Simulation summary

AgSO4 [I-4]
functional: HSE06 hybrid DFT
remark: doubtful: it includes the strain energy of another functional's geometry
ΔHf: -0.8 eV atom⁻¹

Mn2GeI6 [P-31m], free-standing 2D crystal, 2 layers
functional: r2SCAN meta-GGA
remark: not the ground state
valence band maximum below the vacuum level: 6.0 eV

ScNiNO [Pmmm], neutral O interstitial, 32-atom cell, from the pure elements
functional: HSE06 hybrid DFT
remark: doubtful: it includes the strain energy of another functional's geometry
formation enthalpy: 1.2 eV

InGa2As3 (1 0 0) [C2], 6.1 Å film
functional: DFT (PBEsol)
calculated bandgap energy: 0.3 eV